{"compound": "MgPtAgGa", "space_group": "F-43m", "system": "at 8 GPa", "method": "revPBE", "density of states within about 0.2 eV of the Fermi level [states/eV per atom]": 0.293, "mean Fermi velocity [10⁵ m/s]": 10.96}
{"compound": "CaO6SrTi2", "space_group": "I-42m", "system": "ε = +1% along [110], all other strain components zero", "method": "r²SCAN", "energy relative to the unstrained cell [meV/atom]": 0.967, "uniaxial stress, positive in tension [GPa]": 3.096}
{"compound": "Pb6S3Se2Te", "space_group": "P4/mmm", "method": "GGA-PBE", "calculated band gap [eV]": 0.2}
{"compound": "IrNiSi", "space_group": "F-43m", "method": "DFT-LDA", "density [g/cm³]": 11.44, "mean distance to the nearest neighbour [Å]": 2.360, "lattice constant a [Å]": 5.451, "mean distance from the Ir site to its 4 nearest neighbours [Å]": 2.360}